## Ru(0001) slab with an ordered (2×2) overlayer of O adatoms in threefold hcp positions (¼ monolayer), C atom (bonded to 3 H and Si; C-Si 1.89 Å) of intact adsorbed SiMe3(NEt2), θ = 0.99 nm⁻²
PBEsol ΔSCF on r²SCAN+rVV10 geometries results
remark: not checked against measurements
core-level C 1s binding-energy shift (relative to C bonded to 3 H and Si in gaseous SiMe3(NEt2), after adding the adsorbate-free surface's work function): -0.81 eV

## bare CoSi$_{2}$(111) slab whose topmost trilayer is Si–Co–Si, C atom (bonded to O and Co; C-O 1.14 Å, C-Co 1.75 Å) of intact adsorbed Co(CO)3(NO), θ = 0.91 nm⁻²
RPBE ΔSCF on r²SCAN+rVV10 geometries results
remark: not checked against measurements; at best metastable, as a reacted form is lower
ΔBE(C 1s) vs. C bonded to O and Co in Co(CO)$_{3}$(NO)(g), bare-surface work function added: -2.13 eV

## baddeleyite-type HfO$_{2}$, carbon–hydrogen complex (C$_\text{O}$–H$_\text{i}$), charge +3, on the O site with 3 Hf at 2.04 to 2.14 Å, atom: C with 1 H at 1.08 Å, 2 O at 1.44 to 1.46 Å and 3 Hf at 2.35 to 2.71 Å, part of the defect
HSE06 ΔSCF on r²SCAN geometries results
remark: such values missed their lab check
C 1s core-level binding energy shift relative to interstitial C in charge state +4: -4.55 eV

## clean (0001) face of Al$_{2}$O$_{3}$ in the alpha phase, C atom (bonded to 3 H and Si; one of 3 alike) of intact adsorbed SiHMe3, θ = 0.73 nm⁻²
HSE06 ΔSCF on r²SCAN+rVV10 geometries results
remark: not checked against measurements; at best metastable, as a reacted form is lower
core-level C 1s binding-energy shift (relative to C bonded to 3 H and Si in gaseous SiHMe3): -0.31 eV

## non-crystalline SiO$_{2}$ carrying 4.1 Si-CH$_{3}$ terminations per nm² of surface, C atom (in a molecule with no bond to the surface; bonded to 3 C) of intact adsorbed benzaldehyde, θ = 0.69 nm⁻²
PBEsol ΔSCF on r²SCAN+rVV10 geometries results
remark: not checked against measurements; one small patch, and a learned potential made the glass; at best metastable, as a reacted form is lower
core-level C 1s binding-energy shift (relative to C bonded to 3 C in gaseous benzaldehyde): -1.12 eV

## Si(100)-(2×1), with one H on each dimer atom, C atom (in CH3In; bonded to 3 H and In) of reacted InMe3 (split into CH3In (on Si) and 2 × CH3 (on Si)), coverage 0.85 per nm²
r²SCAN ΔSCF on r²SCAN+rVV10 geometries results
remark: not checked against measurements; other products may be lower
C 1s binding energy shift with respect to C bound to 3 H and one In in gaseous trimethylindium: -1.03 eV
initial-state part of the C 1s shift (relative to C bonded to 3 H and In in gaseous InMe3): 0.80 eV
final-state (screening) part of the C 1s shift (relative to C bonded to 3 H and In in gaseous InMe3): -1.83 eV

## Mo(110) surface with a 1/2 ML (2×1) oxygen overlayer in threefold sites, C atom (bonded to H and 2 N; C-N 1.33 Å) of intact adsorbed 1,2,4-triazole, θ = 0.89 nm⁻²
PBEsol ΔSCF on r²SCAN+rVV10 geometries results
remark: not checked against measurements
core-level C 1s binding-energy shift (relative to C bonded to H and 2 N in gaseous triazole, 1.32 and 1.34 Å from its heavy neighbours, after adding the adsorbate-free surface's work function): -1.44 eV

## SiO$_{2}$/4H-SiC(11$\bar{2}$0) interface, C atom (bonded to 4 Si at 1.85 to 1.92 Å; 3.1 Å from the defect's centre; 5.3 Å into the 4H-SiC from the interface) at a C vacancy (charge +2; 3.8 Å into the 4H-SiC from the interface) in a stack
HSE06 ΔSCF results
remark: atoms' shifts narrowly missed their lab check; one small model of the interface
C 1s CLS vs. the mean BE inside defect-free 4H-SiC: 1.08 eV

## pristine MgO (100) facet, C atom (in CHO2; bonded to H and 2 O) of reacted HCOOH (split into CHO2 (on Mg) and H (on O)), θ = 0.71 nm⁻²
HSE06 ΔSCF on r²SCAN+rVV10 geometries results
remark: not checked against measurements; other products may be lower; less sure, as electrons probably drifted into a level that the hole pulls down
C 1s core-level shift relative to C bonded to H and 2 O in gas-phase HCOOH: -2.81 eV

## pristine tungsten (110) substrate, C atom (bonded to 2 C and N, and to W of the surface) of intact adsorbed aniline, θ = 0.88 nm⁻²
r²SCAN ΔSCF on r²SCAN+rVV10 geometries results
remark: not checked against measurements
core-level C 1s binding-energy shift (relative to C bonded to N and 2 C in gaseous aniline, after adding the adsorbate-free surface's work function): -0.62 eV
initial-state part of the C 1s shift (relative to C bonded to N and 2 C in gaseous aniline, after adding the adsorbate-free surface's work function): 2.42 eV
final-state (screening) part of the C 1s shift (relative to C bonded to N and 2 C in gaseous aniline, after adding the adsorbate-free surface's work function): -3.04 eV

## bare amorphous InGaZnO4, C atom (bonded to 3 H and C; C-C 1.52 Å) of intact adsorbed AlMe2(OiPr), coverage 0.86 per nm²
PBEsol ΔSCF on r²SCAN+rVV10 geometries results
remark: not checked against measurements; one small patch, and a learned potential made the glass
C 1s BE shift from gas-phase Al(CH3)2(OiPr) (reference atom: C bonded to 3 H and C): -0.36 eV

## hydroxylated monoclinic ZrO$_{2}$($\bar{1}$11) surface (4.5 bridging OH/nm²), C atom (bonded to 3 H and Si; one of 6 alike) of intact adsorbed SiMe3(NHSiMe3), θ = 0.75 nm⁻²
HSE06 ΔSCF on r²SCAN+rVV10 geometries results
remark: not checked against measurements; a bond of the surface opens
core-level C 1s binding-energy shift (relative to C bonded to 3 H and Si in gaseous SiMe3(NHSiMe3)): -0.39 eV

## Ir(111)-(2×2)-O (θ = 1/4, fcc sites), C atom (bonded to H, N and C; one of 2 alike) of intact adsorbed pyridine, θ = 0.98 nm⁻²
RPBE ΔSCF on r²SCAN+rVV10 geometries results
remark: not checked against measurements; at best metastable, as a reacted form is lower
core-level C 1s binding-energy shift (relative to C bonded to H, N and C in gaseous pyridine, after adding the adsorbate-free surface's work function): -0.90 eV

## β-Ga$_{2}$O$_{3}$ in C2/m, carbon–fluorine complex (C$_\text{O}$–F$_\text{O}$), charge -1, on the O site with 4 Ga at 1.87 to 2.07 Å and the O site with 3 Ga at 1.84 to 1.94 Å, atom: C with 4 Ga at 1.89 to 1.94 Å, part of the defect
r²SCAN ΔSCF results
remark: such values missed their lab check; less sure, as charge may have moved towards the hole
C 1s core-level binding energy shift relative to interstitial C in charge state +4: -11.28 eV
core-hole screening contribution to the C 1s binding-energy shift with respect to the carbon interstitial with charge +4: -1.23 eV

## 4H-SiC, carbon–oxygen complex (C$_\text{Si}$–O$_\text{i}$), 4H polytype, charge 0, on the Si site with 4 C at 1.88 to 1.89 Å and the C site with 4 Si at 1.88 to 1.90 Å, atom: C with 4 C at 1.56 to 1.70 Å, part of the defect
PBEsol ΔSCF on r²SCAN geometries results
remark: such values missed their lab check
C 1s core-level shift with respect to the site-averaged pristine bulk value: 2.98 eV

## beta-Si3N4 in P63/m, C on N's site next to C on Si's site, charge +1, on the N site with 3 Si at 1.73 Å, atom: C with 1 C at 1.68 Å, 1 N at 1.82 Å and 2 Si at 1.93 Å, part of the defect
HSE06 ΔSCF on r²SCAN geometries results
remark: such values missed their lab check
C 1s core-level shift with respect to C_Si in the 0 charge state: -3.64 eV